According to r²SCAN, an O vacancy close to the o-Hf0.5Zr0.5O2(100)/a-Al2O3 heterointerface (d = 5.1 Å from interface 1 into a-Al2O3, local coordination 3 × Al) (remark: one site in one model; a nearby site is lower; a lower state of another sort isn't counted; a lower structure may be missing; the same calculation in HSE06 missed its lab check) has a trap energy above the o-Hf0.5Zr0.5O2 valence band maximum, +2/0 transition of 3.68 eV.
According to TASK, an O-vacancy–2H complex near the interface of an orthorhombic Hf0.5Zr0.5O2(100) layer on amorphous SiO2 (offset 0.3 Å from interface no. 1 toward the interior of the orthorhombic Hf0.5Zr0.5O2) (remark: one site in one model; a metastable level in HSE06; the passivant doesn't stay bonded at the defect; its depth differs with its charge; the same calculation in HSE06 missed its lab check) has a trap energy above the o-Hf0.5Zr0.5O2 valence band maximum, +3/+2 transition of 0.28 eV.